Si(100)-(2×1) with every dimer capped by one OH and one H, the OH groups aligned on one side of the row, C atom (in C12H31MoN4; bonded to 3 H and N; C-N 1.46 Å; one of 2 alike) of reacted Mo(NtBu)2(NMe2)2 (turned into C12H31MoN4 (with H from the slab, on O)), coverage = 0.42/nm2
functional: r2SCAN ΔSCF on r2SCAN+rVV10 geometries
remark: not checked against measurements; the surface is metastable, as it has a lower form; other products may be lower
ΔEB(C 1s) vs. C bonded to 3 H and N in gas-phase Mo(NtBu)2(NMe2)2: -1.21 eV
initial-state part of the C 1s shift (relative to C bonded to 3 H and N in gaseous Mo(NtBu)2(NMe2)2): 0.02 eV
final-state (screening) part of the C 1s shift (relative to C bonded to 3 H and N in gaseous Mo(NtBu)2(NMe2)2): -1.23 eV

pristine Cu(111), C atom (bonded to H and 2 C; one of 5 alike) of intact adsorbed SiPh(OMe)3, coverage = 0.67/nm2
functional: r2SCAN ΔSCF on r2SCAN+rVV10 geometries
remark: not checked against measurements
core-level C 1s binding-energy shift (relative to C bonded to H and 2 C in gaseous SiPh(OMe)3, a mean over 5 such atoms, after adding the adsorbate-free surface's work function): -0.94 eV
initial-state part of the C 1s shift (relative to C bonded to H and 2 C in gaseous SiPh(OMe)3, a mean over 5 such atoms, after adding the adsorbate-free surface's work function): 1.88 eV
final-state (screening) part of the C 1s shift (relative to C bonded to H and 2 C in gaseous SiPh(OMe)3, a mean over 5 such atoms, after adding the adsorbate-free surface's work function): -2.82 eV